Simulation summary

| Compound | Case | Theory | Remark | ¹¹⁵In nuclear quadrupole coupling constant (C_Q) [MHz] | Electric field gradient asymmetry parameter |
|---|---|---|---|---|---|
| amorphous InGaZnO<sub>4</sub> | In atom (bonded to 6 O at 2.17 to 2.25 Å), defect-free, melt-quenched sample 4 | r2SCAN | such values missed their lab check, which had only other elements; a learned potential made the glass | 153 | 0.20 |